Calculations on Li2MnF4 (P4322) with r²SCAN+U yield a net magnetization of 0.71 Bohr magnetons per atom.
Calculations on Na5LiFe2(CO3)2(PO4)2 (Pm) with r²SCAN+U yield a net magnetization of 0.00 Bohr magnetons per atom.
Calculations on MgV4O10·4H2O (No. 2) with r²SCAN+U yield a net magnetization of 0.07 Bohr magnetons per atom.
With r2SCAN meta-GGA, we obtain for CrLaSi (No. 62) a net magnetization of 0.00 Bohr magnetons per atom.
With r2SCAN meta-GGA, we obtain for Ti5Si3 (No. 140) a net magnetization of 0.00 Bohr magnetons per atom.
Calculations on CrZr4 (No. 87) with r2SCAN meta-GGA yield a net magnetization of 0.00 Bohr magnetons per atom.
Calculations on RbIrTeO6 (P312) with r2SCAN meta-GGA yield a net magnetization of 0.00 Bohr magnetons per atom.
Calculations on Rh13Fe3 (No. 38) with r2SCAN meta-GGA yield a net magnetization of 0.00 Bohr magnetons per atom.
Calculations on CuZnF4 (C2/c) with r²SCAN+U yield a net magnetization of 0.00 Bohr magnetons per atom.
Calculations on CuPtPd6 (No. 123) with r2SCAN meta-GGA yield a net magnetization of 0.28 Bohr magnetons per atom.
With r2SCAN meta-GGA, we obtain for Al2FeTa3C (No. 227) a net magnetization of 0.00 Bohr magnetons per atom.
Calculations on Sc2Mn3Co (C2/m) with r2SCAN meta-GGA yield a net magnetization of 0.39 Bohr magnetons per atom.